Calculated properties

[HSE06 on r2SCAN geometries] a-In–Ga–Zn–O with cation ratio In:Ga:Zn = 3:1:2, Zn atom (bonded to 3 O; to 4 O without the defect; 1.83 Å from the defect) at an O vacancy (charge 0; the missing O was bonded to 1 In, 1 Ga and 2 Zn; nearest metals Ga at 1.7 Å, Zn at 1.8 Å, Zn at 1.9 Å, In at 2.6 Å and Ga at 3.3 Å) (remark: such values missed their lab check; a learned potential made the glass): ⁶⁷Zn quadrupolar coupling constant C_Q = -18.8 MHz
[DFT-r2SCAN] amorphous ternary oxide containing indium and zinc in a mole ratio of 1 to 1, O atom (bonded to 2 In and 3 Zn; 3.11 Å from the defect) at an O vacancy holding one H (charge +1; as H on metal; the missing O was bonded to 3 In and 1 Zn; nearest metals In at 2.0 Å, In at 2.3 Å, In at 2.5 Å, Zn at 2.6 Å and Zn at 2.6 Å) (remark: such values missed their lab check; a learned potential made the glass): ¹⁷O quadrupole coupling C_Q (eQV_zz/h) = 0.70 MHz, η (EFG) = 0.65
[transition-state theory on HSE06-D3(BJ)//r2SCAN+rVV10] amorphous WO3 with 4.1 OH per nm² (a model of tungsten's native oxide), bis(ethylcyclopentadienyl)ruthenium adsorbed on a full inhibitor layer of acetic acid (bound by AcOH + OH* → C2H3O2* + H2O; 3.4 per nm²), 1.46 nm² cell (remark: not checked against measurements; its electronic state is in doubt; may be too low, as electrons probably enter the slab's coarsely sampled conduction band; one patch of a glass that a learned potential made; with estimated vibrations): activation energy of non-dissociative desorption at 250 °C (Arrhenius) = 0.81 eV, 150 °C rate constant for desorption as the intact molecule, as log10(k/s⁻¹) = 8.5, 250 °C rate constant for desorption as the intact molecule, as log10(k/s⁻¹) = 10.4, 350 °C rate constant for desorption as the intact molecule, as log10(k/s⁻¹) = 11.6
[rev-vdW-DF2] reaction step Ta(NH)I(ad) → Ta(HI)N(ad) over ε-TaN(10-11) with nitrogen termination (remark: this method puts whole depositions too far uphill): energy change of the surface reaction, each species adsorbed on its own = 2.09 eV
[rev-vdW-DF2//r2SCAN+rVV10] disordered RuO2/Ru(0001) with 3.8 OH nm⁻², a stand-in for ruthenium's native oxide, reaction MoF6 → MoF5* + F*, 1.57 nm² surface unit cell (remark: not checked against measurements; a structure isn't fully relaxed; its electronic state is in doubt; one patch of a glass that a learned potential made): reaction energy from the separated reactants to the adsorbed products = -0.56 eV
[transition-state theory on optB88-vdW//r2SCAN+rVV10] amorphous SiO2 with 4.1×10¹⁴ OH/cm², reaction [C4H7O2]* + Ru(tmm)(CO)3 → [C4H7O2]Ru(tmm)(CO)2* + CO (Ru(tmm)(CO)3 = tricarbonyl(trimethylenemethane)ruthenium) at a full inhibitor layer of butanoic acid (bound by nPrCOOH + OH* → C4H7O2* + H2O; 3.4 per nm²), at a gas pressure of 10 Pa, in a 1.45 nm² simulation cell (remark: not checked against measurements; an unconfirmed saddle; one patch of a glass that a learned potential made; the slab has a lower form; with estimated vibrations): common logarithm of the forward reaction rate coefficient (per second, from the adsorbed state) at 250 °C = -6.2
[DFT-PBEsol] Co monomer on a monolayer of Mo strained pseudomorphically to Ru(0001) (remark: the same calculation in r2SCAN+rVV10 missed its lab check on metal adatoms; functionals disagree on its spin; the added element's arrangement is assumed): adsorption energy referenced to the isolated gas-phase atom (negative if bound) = -5.274 eV
[DFT-HSE06] Si, substitutional Pt dopant, q = +1, S = 1/2, approximately C_3v symmetry: total net spin on platinum atoms = 0.20 electrons, total net spin on silicon atoms = 0.80 electrons
[RPBE//rev-vdW-DF2] atomic Cl adsorbed on Mo(110) precovered with 7.1 N per nm², 1.12 nm² cell (remark: the same calculation in rev-vdW-DF2 missed its lab check on clean surfaces; the layer rearranges into a higher form than its reference, and a lower one may exist): adsorption energy (negative values indicate binding) = -3.16 eV, adsorption energy relative to that on the clean surface (positive = destabilized) = 0.67 eV
[transition-state theory on HSE06-D3(BJ) on r2SCAN+rVV10 geometries] one Kr atom on free-standing monolayer h-BN with a four-atom hole (one N and its three neighbours) whose 6 rim atoms are replaced by O (remark: not checked against measurements; rough, by a factor of ten or more; no tunnelling): log10 of the crossing frequency in s⁻¹ through a single pore from the gas at 1 bar, 25 °C = -30.0, log10 of the crossing frequency in s⁻¹ through a single pore from the gas at 1 bar, 400 °C = -10.1
[optB88-vdW//rev-vdW-DF2] Co(CH3NC(CH3)NCH2)* on Co/Si-terminated CoSi2(110) (remark: the same calculation in rev-vdW-DF2 missed its lab check): E_f (vs. Co(s), CH4(g), NH3(g), H2(g)) = 2.26 eV
[transition-state theory on optB88-vdW//r2SCAN+rVV10] bare W(110), TaCl5 adsorbed on a full inhibitor layer of butanethiol (bound by BuSH → C4H9* + S* + ½ H2; 2.7 per nm²), less one molecule per cell,, 1.48 nm² cell (remark: not checked against measurements; with estimated vibrations): activation energy of non-dissociative desorption at 400 °C (Arrhenius) = 2.89 eV, 250 °C rate constant for desorption as the intact molecule, as log10(k/s⁻¹) = -10.1, 400 °C rate constant for desorption as the intact molecule, as log10(k/s⁻¹) = -3.8, 550 °C rate constant for desorption as the intact molecule, as log10(k/s⁻¹) = 0.1
[RPBE on rescaled r2SCAN geometries] TiN (space group Fm-3m, no. 225), free-standing [100] NW (diameter 1.19 nm), Ti25N25 per period, 50 atoms in total: Fermi-level DOS per atom = 0.513 states/(eV atom)
[DFT-r2SCAN] CuLuSi (space group P63/mmc, no. 194), relaxed using the r2SCAN functional: Sharvin conductance per unit area through the (0001) plane = 0.238 ×10¹⁵ S/m², Sharvin conductance per unit area through the (10-10) plane = 0.336 ×10¹⁵ S/m², Sharvin conductance per unit area through the (11-20) plane = 0.343 ×10¹⁵ S/m², Sharvin conductance per unit area through the (10-11) plane = 0.327 ×10¹⁵ S/m²
[r2SCAN + spin-orbit coupling + Boltzmann transport with a constant mean free path] Nb3B3C (space group Cmcm), r2SCAN structure, axes c < a < b (remark: the same calculation in r2SCAN missed its lab check; so anisotropic that a polycrystal's value can lie far from the mean): Hall carrier concentration nH at 295 K (from the magnitude of the mean RH) = 1.57 ×10²² cm⁻³, Hall mobility μH at 295 K per nanometer of mean free path = 2.36 cm² V⁻¹ s⁻¹
[RPBE ΔSCF on r2SCAN+rVV10 geometries] clean (110)-oriented NiAl surface, F atom (bonded to Ta; one of 3 alike) of intact adsorbed TaF5, θ = 1.08 nm⁻² (remark: its lab check passed, but had no case like this): Fermi-referenced F 1s XPS binding energy calibrated to a single measured peak = 684.87 eV
[LAK on r2SCAN geometries] low-density amorphous structure of InGaZnO4 at 5.24 grams per cubic centimetre, O atom (bonded to 2 Ga and 1 Zn; 2.97 Å from the defect) at an O vacancy (charge +2; the missing O was bonded to 2 Ga and 1 Zn; nearest metals Zn at 2.8 Å, Ga at 3.0 Å, Ga at 3.1 Å, Ga at 3.1 Å and Zn at 3.1 Å) (remark: such values missed their lab check; a learned potential made the glass; includes a lasting rearrangement of the glass): ¹⁷O quadrupole coupling C_Q (eQV_zz/h) = 4.17 MHz
[ωB97X-D3(BJ)] gaseous NiH, name: nickel monohydride: net atomic charge of nickel in the Hirshfeld scheme = 0.12 e, net atomic charge of hydrogen in the Hirshfeld scheme = -0.12 e, Hirshfeld atomic spin population of nickel = 1.01, Hirshfeld atomic spin population of hydrogen = -0.01
[ωB97M-V/SMD//B3LYP-D4 with 12 explicit outer waters plus a DLPNO-CCSD(T) correction found without them] reaction [Ga(C2H7NO)(H2O)4]³⁺ ⇌ [Ga(C2H7NO)(OH)(H2O)3]²⁺ + H⁺ in aqueous solution, ligand, in any protonation state: ethanolamine (remark: the same calculation in ωB97M-V/SMD missed its lab check; the method's mean absolute error on like measurements is 1.9 log units): pKa (25 °C) = 2.5
[HSE06 on r2SCAN geometries] amorphous In-Ga oxide (In:Ga = 3:1), O atom (bonded to 4 In at 2.10 to 2.30 Å), defect-free, quenched sample 3 (remark: such values missed their lab check; a learned potential made the glass): ¹⁷O quadrupole coupling C_Q (eQV_zz/h) = 2.78 MHz
[optB88-vdW//rev-vdW-DF2] the reaction CH2* → CH* + H* on Co/Si-terminated CoSi(100) (remark: the same calculation in rev-vdW-DF2 missed its lab check): forward activation barrier from the adsorbed reactant = 0.69 eV
[r2SCAN+rVV10] antipolar orthorhombic (Pbca) HfO2, clamped to the polar phase's (111) plane at -1% biaxial strain, in its own lowest orientation (remark: not checked against measurements): energy relative to the polar orthorhombic Pca2_1 film = -23.0 meV per formula unit
[rev-vdW-DF2//r2SCAN+rVV10] clean Co(0001), reaction Ru(EtCp)2 → Ru(EtCp)* + EtCp* (Ru(EtCp)2 = bis(ethylcyclopentadienyl)ruthenium) at a full inhibitor layer of acetic acid (bound by AcOH → C2H3O2* + ½ H2; 6.8 per nm²), 1.47 nm² surface unit cell (remark: not checked against measurements; a structure isn't fully relaxed; a surface atom is drawn up, over an unknown barrier; from a constrained structure, not a true saddle): ΔE‡ relative to the separated reactants = 4.99 eV, ETS − EIS, with the adsorbed state as initial state (IS) = 5.56 eV, inhibitor-induced shift in transition-state energy (inhibited minus uninhibited surface, each at its best site) = 5.37 eV
[r2SCAN with semicore states] a-In–Ga–Zn–O with cation ratio In:Ga:Zn = 5:1:6, In atom (bonded to 4 O at 2.03 to 2.08 Å), melt-quench model no. 1, without defects (remark: such values missed their lab check, which had only other elements; a learned potential made the glass): ¹¹⁵In quadrupole coupling C_Q (eQV_zz/h) = 328 MHz